Simulation summary

Calculations on the (100) surface of HfPtPd2 in I4/mmm (7.9 Å film) with BEEF-vdW (remark: doubtful: it includes the strain energy of another functional's geometry) yield a surface energy γ of 1.89 J/m².
Calculations on neutral Hg on the Te site (next to 3 Cd and 1 Zn) in Cd4HgZnTe6 (cadmium mercury zinc telluride) in R3, #146 (24 atoms per supercell) with DFT-r2SCAN yield a theoretical maximum bandgap in the neighbourhood of the Fermi energy of 0.432 eV and a theoretical energy gap between occupied and unoccupied states of 0.432 eV.
With DFT-r2SCAN, we obtain for the neutral H vacancy in HNiOF in R3m, #160 (28 atoms per supercell) a net μ_spin per cell of 15 μB and a highest spin moment of any atom of 1.790 μB.
Calculations on Sr2Cu2ZnO2S2(100) surface in I4/mmm, #139 (slab thickness = 4.0 Å) with DFT (LDA) (remark: doubtful: it includes the strain energy of another functional's geometry) yield a surface energy γ of 0.92 J/m².
Calculations on the neutral Cr vacancy in VCrMnSi (vanadium chromium manganese silicide) in F-43m, #216 (32 atoms per supercell) with OFR2 (remark: doubtful) yield a D(E) averaged from about 0.4 eV below to about 0.4 eV above EF of 0.522 states/eV per atom, a spin polarization near EF of -76.12 %, a net μ_spin per cell of 15.98 μB and a highest spin moment of any atom of 1.761 μB.
Calculations on the (11-20) facet of Sr-Ag-Zn compound SrAg2Zn in R-3m, #166 (slab thickness = 4.5 Å) with DFT-HSE06 yield a theoretical Eg of 0.00 eV.
With DFT-r2SCAN, we obtain for the (101) facet of Pt-Ag-Cu compound Pt4AgCu5 in P4/mmm, #123 (slab thickness = 10.8 Å) a WF of 4.92 eV.
With DFT-PBEsol, we obtain for tetragonal yttrium disilicide(110) surface (slab thickness = 5.5 Å) a D(E) averaged from about 0.2 eV below to about 0.2 eV above EF of 0.450 states/eV per atom.
With r2SCAN+SOC, we obtain for Pd2AgSb (palladium silver antimonide) in Fm-3m, #225 a cell volume per atom of 17.1 Å^3/atom.
Calculations on the Nb-Co-Pb compound NbCoPb in F-43m, #216 with DFT (LDA) yield a cell volume per atom of 17.5 Å^3/atom.
With DFT-r2SCAN, we obtain for vanadium monosulfide(010) surface in Pnma, #62 (slab thickness = 7.9 Å) a surface energy γ of 1.25 J/m².
Calculations on a substitutional Cu impurity at the Si site (site 2 of 2) in kyanite (Al2SiO5) (1 in every 8 substituted) with DFT-r2SCAN (remark: doubtful: the cell isn't fully relaxed) yield a net μ_spin per cell of 3 μB and a highest spin moment of any atom of 1.093 μB.
With DFT-PBEsol, we obtain for the (010) facet of FrRbO4 (francium rubidium oxide) in C2/m, #12 (slab thickness = 8.5 Å) a theoretical Eg of 0.00 eV.
With DFT-PBEsol, we obtain for a substitutional Zr impurity at the Nb site (8-fold site) in Nb-Mo-Cr compound Nb4Mo3Cr in P4/mmm, #123 (1 in every 16 substituted) an energy of substitution of 0.45 eV.
With r2SCAN+rVV10, we obtain for the (0001) facet of Ni-Cu compound NiCu2 in P-3m1, #164 (slab thickness = 18.4 Å) a WF of 5.02 eV.
Calculations on the (11-20) facet of Ni-Au-Sn compound Ni2AuSn2 in P3m1, #156 (slab thickness = 8.5 Å) with HSE12+SOC (remark: doubtful: it includes the strain energy of another functional's geometry) yield a surface energy γ of 1.15 J/m².
Calculations on a free-standing 2D crystal of CoTeBr in Pmmn, #59 (layer count 1) with vdW-DF yield a net magnetization of 0.00 μB/atom.
With LDA+SOC, we obtain for the (10-10) facet of PdAuSb2 (palladium gold antimonide) in P-3m1, #164 (slab thickness = 11.1 Å) a theoretical Eg of 0.00 eV.
With DFT-PBEsol, we obtain for the neutral In vacancy in Hf-Au-In compound HfAuIn in I4/mmm, #139 (vs. pure elements, 30 atoms/cell) a ΔEf of 1.41 eV.
Calculations on the (10-10) facet of Sr-Ni-Cu compound SrNiCu2 in R-3m, #166 (slab thickness = 5.9 Å) with DFT-r2SCAN (remark: doubtful) yield a D(E) averaged from about 0.2 eV below to about 0.2 eV above EF of 0.639 states/eV per atom.
Calculations on YCuSi (yttrium copper silicide) in Pmmm, #47 with DFT-r2SCAN yield a D(E) averaged from about 0.4 eV below to about 0.4 eV above EF of 0.425 states/eV per atom.
Calculations on Ag4TeO5 in I4/m with DFT-HSE06 yield a theoretical smallest direct gap of 1.009 eV.
With DFT-r2SCAN, we obtain for La2TiZnBi2O2 in P-4m2, #115 a cell volume per atom of 22.4 Å^3/atom.
Calculations on Zr3Ta2AlC2 in P3m1 with SevenNet-0 (machine-learned potential) yield a formation energy from the elements of -0.52 eV atom⁻¹.